{"compound": "manganese cobalt germanide Mn3Co2Ge5", "space_group": "P2_12_12_1", "method": "r²SCAN", "volume [Å³/atom]": 13.3}
{"compound": "terbium trihydride (TbH3)", "space_group": "P2_13", "method": "r²SCAN", "volume [Å³/atom]": 8.9}
{"compound": "Ca3AsP", "space_group": "R3c", "method": "r²SCAN", "volume [Å³/atom]": 29.9}
{"compound": "strontium tin oxide Sr3SnO4", "space_group": "I-43m", "method": "r²SCAN", "volume [Å³/atom]": 17.2}
{"compound": "Cs3SI", "space_group": "P4/nmm", "method": "r²SCAN", "volume [Å³/atom]": 47.3}
{"compound": "NbO(SeO3)F", "space_group": "Pca2_1", "method": "r2SCAN+rVV10", "volume [Å³/atom]": 13.9}
{"compound": "HfCuAg2 intermetallic", "space_group": "P4/nmm", "method": "r²SCAN", "volume [Å³/atom]": 17.0}
{"compound": "ordered Ga0.5Al1.5O3", "space_group": "R32", "method": "r²SCAN", "volume [Å³/atom]": 8.8}
{"compound": "lithium magnesium manganese nitride Li31Mg8Mn7N28", "space_group": "P1", "method": "r2SCANh", "volume [Å³/atom]": 9.9}
{"compound": "Pt3CTe", "space_group": "P-3", "method": "r2SCAN+rVV10", "volume [Å³/atom]": 19.0}
{"compound": "copper mercury fluoride CuHgF7", "space_group": "P2_1", "method": "SCAN", "volume [Å³/atom]": 13.9}
{"compound": "CdTeO2F2", "space_group": "Cmcm", "method": "r²SCAN", "volume [Å³/atom]": 15.4}
{"compound": "iron rhodium oxide FeRhO3", "space_group": "P6_3/mmc", "method": "r2SCAN+U", "volume [Å³/atom]": 10.8}
{"compound": "titanium manganese cobalt silicide TiMn4Co8Si3", "space_group": "Pm-3m", "method": "r²SCAN", "volume [Å³/atom]": 11.2}
{"compound": "vanadium phosphorus trisulfide (VPS3)", "space_group": "C2/m", "method": "r2SCAN+rVV10", "volume [Å³/atom]": 19.3}
{"compound": "AuMoN", "space_group": "P-3", "method": "r²SCAN", "volume [Å³/atom]": 12.9}
{"compound": "scandium silicide Sc2Si3", "space_group": "Pmmn", "system": "nonmagnetic calculation", "method": "r2SCAN+rVV10", "volume [Å³/atom]": 17.1}
{"compound": "yttrium sesquicarbide (Y2C3)", "space_group": "C2/m", "method": "r²SCAN", "volume [Å³/atom]": 14.1}
{"compound": "strontium lead selenide Sr3PbSe4", "space_group": "I4/mmm", "method": "r2SCAN+rVV10", "volume [Å³/atom]": 30.1}
{"compound": "molybdenum nitride Mo3N4", "space_group": "Cmc2_1", "method": "r²SCAN", "volume [Å³/atom]": 10.8}
{"compound": "Si2As2O7", "space_group": "P-3", "method": "r2SCAN+rVV10", "volume [Å³/atom]": 15.9}
{"compound": "La4AsO2", "space_group": "Pnma", "method": "r2SCAN+rVV10", "volume [Å³/atom]": 22.4}
{"compound": "barium yttrium magnesium carbide BaY2Mg2C3", "space_group": "I4/mmm", "method": "r²SCAN", "volume [Å³/atom]": 20.3}
{"compound": "Mn3Co2Ga", "space_group": "Cmmm", "method": "r²SCAN", "volume [Å³/atom]": 12.5}
{"compound": "calcium gallium tin nitride Ca2GaSnN3", "space_group": "C2/m", "method": "r²SCAN", "volume [Å³/atom]": 15.8}
{"compound": "barium osmium carbide Ba2OsC2", "space_group": "P-3m1", "method": "r²SCAN", "volume [Å³/atom]": 23.8}
{"compound": "Cu3NiO5", "space_group": "P-1", "method": "r2SCAN+U", "volume [Å³/atom]": 10.1}
{"compound": "mercury indium antimonide HgInSb2", "space_group": "R-3m", "method": "r2SCAN+rVV10", "volume [Å³/atom]": 26.9}
{"compound": "lanthanum hafnium niobium oxide LaHfNbO5", "space_group": "Pca2_1", "method": "r2SCAN+rVV10", "volume [Å³/atom]": 13.5}
{"compound": "Ti2CO2", "space_group": "P-6m2", "method": "r2SCAN+rVV10", "volume [Å³/atom]": 11.9}
{"compound": "scandium titanium phosphide ScTi4P5", "space_group": "R-3m", "method": "r2SCAN+rVV10", "volume [Å³/atom]": 16.0}
{"compound": "BaLaMnF7", "space_group": "P21/c", "method": "r2SCAN+U", "volume [Å³/atom]": 14.7}